First-principles data

Sr2PN3 [Cm]
functional: HSE06
formation energy: -1.01 eV per atom

Na3Fe2O5 [P-1]
functional: r2SCAN+U
formation energy: -1.68 eV per atom

LiBe2(BO3)F2 [P21]
functional: r2SCAN
formation energy: -2.99 eV per atom

CsTl4Br5 (cesium thallium bromide) [P4/m]
functional: PBE
formation energy: -1.02 eV per atom